Task: estimate the the study of doping limits (r2SCAN, against HSE06's band edges) result for ZrAl4C4 in P-3m1, no. 164.
Answer: p-type Fermi-level pinning energy above the valence-band maximum 0.18 eV and n-type doping limit below the conduction band minimum -1.51 eV

Task: estimate the DFT-r2SCAN result for MnTi3O6 in I41/amd, no. 141 (remark: the magnetic order is undecided).
Answer: magnetization M 0.00 μ_B/atom

Task: estimate the DFT-r2SCAN result for Mg3Ga2Se6 in C2, no. 5.
Answer: ΔHf -1.10 eV per atom

Q: What does DFT-r2SCAN give for BeAl2SiN4 in Pna21, no. 33?
A: The ΔHf is -1.49 eV per atom.

Q: What does DFT-r2SCAN give for CsPt2Se3 in R-3m, no. 166?
A: The magnetization M is 0.00 μ_B/atom.

Task: estimate the r2SCAN+rVV10 result for ordered Hg0.25Zn0.75Te in I-42m, no. 121.
Answer: shear modulus 22 GPa and Young modulus 57 GPa

Task: estimate the DFT-r2SCAN result for YPtSbO6 in P-31c, no. 163.
Answer: cell volume per atom 12.8 Å^3/atom

Task: estimate the DFT-r2SCAN result for CoNiSi2 in R3, no. 146.
Answer: ΔHf -0.45 eV per atom